Computed values

orthorhombic FeCo5Ga6 (001) surface (Immm, no. 71), film thickness 6.0 Å
functional: HSE06
DOS near E_F (about ±0.2 eV): 0.148 states/eV per atom
largest on-site spin moment: 3.028 Bohr magnetons